Simulation summary

one adsorbed N atom on an Al(100) substrate | transition-state theory on r2SCAN+rVV10 (remark: this method missed its lab check on barriers) | rate per path of hopping in the easiest direction (25 °C): 17000 s⁻¹ | rate per path of hopping in the easiest direction (100 °C): 1.1e+06 s⁻¹ | rate per path of hopping in the easiest direction (250 °C): 1.2e+08 s⁻¹ | rate per path of hopping in the easiest direction (400 °C): 1.7e+09 s⁻¹
clean RuAl(110) surface, ordered monolayer of the thiol C2H6S (R-SH → RS* + ½ H2, R = ethyl), coverage 5.32 molecules nm⁻², 2 per surface cell | rev-vdW-DF2 (remark: this kind of calculation missed its lab check; r2SCAN+rVV10's magnetism here may be an artefact) | monolayer thickness (from the uncoated surface's top atom to the molecules', not counting H): 4.2 Å
Ta substituting for Ni at the Σ3 (111)[1-10] symmetric tilt grain boundary in CsCl-type NiAl, 1.76 solute atoms per nm² | r2SCAN + Landauer transport (remark: this method missed its lab check on pure metals' clean boundaries; may not be converged) | specific resistance added to the clean boundary's: 0.746 fΩ m² | specific resistance: 1.45 fΩ m² | mean electron reflection probability: 60.9 % | Landauer conductance per area: 0.4216 ×10¹⁵ S/m²
H3O⁺-mediated Si–O bond hydrolysis in SiF3–OSi(OH)3 (SiO2 cluster model) in aqueous solution, 4 additional explicit H₂O, etchant at 1 mol L⁻¹, associative reaction path | PBE0-D3(BJ)/SMD//B3LYP-D4 (remark: this method missed its lab check; the change with temperature is unreliable; probably too high, as the hydronium must stay beside the bond) | log10 of the Eyring rate per bond in s⁻¹ (80 °C, 1 mol/L of etchant): 3.8 | log10 of the Eyring rate per bond in s⁻¹ (160 °C, 1 mol/L of etchant): 3.4
InGaZnO4 with an amorphous structure, Ga atom (neighbours O at 1.90, 1.90, 1.94 and 2.03 Å; H at 1.66 Å; nearest metal Ga at 2.82 Å; 1.66 Å from the defect) at an O vacancy holding one H (charge -1; as H on metal; the missing O was bonded to 2 Ga and 1 Zn; nearest metals Ga at 1.4 Å, Zn at 1.9 Å, Ga at 2.3 Å, Ga at 3.0 Å and Zn at 3.4 Å) | LAK ΔSCF on r2SCAN geometries (remark: not checked against measurements; a learned potential made the glass; it may ionize in a larger cell; metals trap two of the electrons, and in HSE06 such forms are almost never as stable as charge +1; without the cell's charged background, about 0.2 eV higher per unit of positive charge) | core-level Ga 2p binding-energy shift (relative to its element's mean in the defect-free film): -0.20 eV
β-Si3N4(10-10) with 4.5 × 10¹⁴ NH2/cm² and 4.5 × 10¹⁴ NH/cm², etch step (*N)3Si(NH2) + HF(g) + HF(g) → (*N)3SiF + HF(g) + NH3(g) (HF replacing NH2, with a second HF as the proton's relay), A_cell = 1.32 nm² | RPBE//r2SCAN+rVV10 (remark: not checked against measurements; a proton is already shared or passed in the adsorbed state) | co-adsorption energy of both molecules before reaction (negative if bound): -1.27 eV
ZB InP, Au(In), ground-state configuration in each charge state | DFT-r2SCAN | relaxation volume (charge -1, Fermi level at the valence band top): -8.5 Å³ | relaxation volume (charge -1, Fermi level at the conduction band bottom): -22.2 Å³ | slope of the formation energy with tensile biaxial strain in the (001) plane (charge -1, Fermi level at the valence band top, minimum over orientations): -32 meV/% | slope of the formation energy with tensile biaxial strain in the (001) plane (charge -1, Fermi level at the valence band top, maximum over orientations): 66 meV/% | slope of the formation energy with tensile strain under uniaxial stress along [110] (charge -1, Fermi level at the valence band top, minimum over orientations): -16 meV/% | slope of the formation energy with tensile strain under uniaxial stress along [110] (charge -1, Fermi level at the valence band top, maximum over orientations): 33 meV/%
zinc-blende GaP, v(Ga)-Cd(Ga) pair, ground-state configuration in each charge state | DD-r2SCAN (remark: the pair may not be bound; not checked against measurements) | lowest principal value of the elastic dipole (positive if it expands the crystal) (charge -4, Fermi level at the valence band top): -1.3 eV | middle principal value of the elastic dipole (positive if it expands the crystal) (charge -4, Fermi level at the valence band top): -0.4 eV | highest principal value of the elastic dipole (positive if it expands the crystal) (charge -4, Fermi level at the valence band top): 0.4 eV